Calculated properties

formula; symmetry; functional; B0 [GPa]
HfSiSe; P4/nmm, tetragonal; PET-OMAD-S (machine-learned potential); 115
Ca6Mg3Ag2Au; Cmmm; PET-OMAD-S (machine-learned potential); 33